Calculated properties

Zn2SnSiN4 (space group Pc)
functional: r2SCAN+rVV10
Debye velocity v_D: 4.38 km/s
maximum sound velocity over all directions: 7.81 km/s
minimum sound velocity over all directions: 3.60 km/s
acoustic impedance Z (polycrystal): 42.5 MRayl
minimum lattice thermal conductivity at 300 K (Cahill model): 1.29 W/m-K

Cs3Na2Mn2F9 (space group #139)
functional: r2SCAN+U
Debye velocity v_D: 2.45 km/s
maximum sound velocity over all directions: 4.64 km/s
minimum sound velocity over all directions: 1.93 km/s
acoustic impedance Z (polycrystal): 19.0 MRayl
minimum lattice thermal conductivity at 300 K (Cahill model): 0.69 W/m-K

BiHfTaO6 (space group #33)
functional: r2SCAN
Debye velocity v_D: 3.11 km/s
maximum sound velocity over all directions: 5.21 km/s
minimum sound velocity over all directions: 2.37 km/s
acoustic impedance Z (polycrystal): 44.9 MRayl
minimum lattice thermal conductivity at 300 K (Cahill model): 0.94 W/m-K